- a free-standing (010) film of 6 cation layers cut from monoclinic (P21/c) ZrO2, at +1.5% biaxial strain, bare: PBEsol on r2SCAN+rVV10 geometries (remark: not checked against measurements) surface energy (mean of both faces, relative to the equally strained crystal) 1.41 J/m², energy relative to the bulk monoclinic (P21/c) phase without strain 417.9 meV per cation, energy of the equally strained crystal that it was cut from relative to the bulk monoclinic (P21/c) phase without strain 12.8 meV per cation, magnitude of the difference between its faces' vacuum levels 0.00 eV
- free-standing slab model of the (010) surface of polar orthorhombic Pmn2_1 HfO2 containing 2 cation layers, indexed on a 3.4 × 5.1 × 3.8 Å cell, bare: LDA on r2SCAN+rVV10 geometries (remark: not checked against measurements) surface energy (mean of both faces) 1.13 J/m², energy relative to the bulk monoclinic (P21/c) phase 1010.3 meV per cation, energy of the crystal that it was cut from relative to the bulk monoclinic (P21/c) phase 101.0 meV per cation, magnitude of the difference between its faces' vacuum levels 0.00 eV